DFT results

| crystal | system | functional | remark | result |
|---|---|---|---|---|
| amorphous oxide with a metal composition of In:Ga:Zn = 2:1:3 | defect-free, quenched sample 6 | LAK ΔSCF on r²SCAN geometries | such values missed their lab check; a learned potential made the glass | shift in mean XPS binding energy difference (O 1s − In 3d), referenced to crystalline In₂O₃ 0.07 eV; shift in the mean binding-energy separation (O 1s minus Ga 2p) with respect to crystalline β-Ga₂O₃ -0.52 eV; shift in mean XPS binding energy difference (O 1s − Zn 2p), referenced to crystalline ZnO -0.48 eV |
| amorphous In-Ga oxide (In:Ga = 1:2) | defect-free, quenched sample 7 | HSE06 ΔSCF on r²SCAN geometries | such values missed their lab check; a learned potential made the glass | shift in mean XPS binding energy difference (O 1s − In 3d), referenced to crystalline In₂O₃ 0.31 eV; shift in the mean binding-energy separation (O 1s minus Ga 2p) with respect to crystalline β-Ga₂O₃ -0.13 eV |